Simulation summary

wurtzite OZn (No. 186), Zn-site Ag, spin magnetic moments of 2 and 1 μB in charge states +1 and 0, respectively by DD-r2SCAN -> trap level Et − Ev (0/1+) 0.64 eV, trap depth Ec − Et (0/1+) 2.71 eV
diamond-cubic Ge (Fd-3m), Se on Ge's site by HSE (remark: an unsure finite-size correction; a charge may not be stable; spin-orbit coupling matters here, and is left out; this method missed its lab check) -> trap level Et − Ev (1+/2+) 0.28 eV, trap depth Ec − Et (1+/2+) 0.48 eV [experimental value: Ge (Fd-3m): defect level above the valence band 0.22 eV (single crystal, for Se, Se+ level, double donor, Hall effect), defect level below the conduction band 0.27 eV (single crystal, for Se, neutral Se level, double donor, Hall effect)]